Simulation summary

Crystal; Space group; Case; Theory; Remark; Result
MgNi3; P63/mmc, hexagonal; (0001) face, 8.2 Å thick film; HSE06; doubtful; work function 4.00 eV
Cs6Ag3AuI2; C2, monoclinic; -; HSE06; -; "mean distance from Au to its 6 nearest neighbours 3.807 Å; mean distance from Ag to its 6 nearest neighbours 3.912 Å"